According to r2SCAN, Si at the Li position (SiLi) in ferroelectric NbLiO3 (R3c) (with 12.5% silicon) has a net spin moment of the cell of 3 μB and a largest spin moment on one atom of 0.266 μB.
According to SCAN, In substituting for Te in TeO3 (R-3c) (1 in 8) has a net spin moment of the cell of 3 μB and a largest spin moment on one atom of 0.300 μB.
At the TM level, a neutral Fe antisite on the Cu site (FeCu) in cubic CuPt6Fe (Fm-3m) (cell size N_atoms = 32) (remark: not the ground state; doubtful) shows a net spin moment of the cell of 20.83 μB.
At the r2SCAN level, Sb at the Te position (SbTe) (site 3 of 7) in monoclinic ordered Hg0.125Zn0.875Se0.125Te0.875 (Pm) (1-in-14 replacement) (remark: doubtful) shows a net spin moment of the cell of 0.333 μB and a largest spin moment on one atom of 0.067 μB.